When the reaction Hf* + F* + SiCl4(g) → HfCl* + SiFCl3(g) at a top Hf atom (originally bonded to 6 F) on HfF<sub>4</sub>(100) (1.52 nm² cell) is calculated with rev-vdW-DF2//r2SCAN+rVV10 (remark: not checked against measurements), the reaction energy of the ligand's uptake is -0.23 eV.